{"compound": "Hg3TeSe2", "space_group": "Imm2", "method": "hybrid DFT (HSE06)", "calculated energy band gap [eV]": 0.00}
{"compound": "Zr2TiTe4", "space_group": "C2/m", "method": "r2SCAN+rVV10", "calculated energy band gap [eV]": 0.00}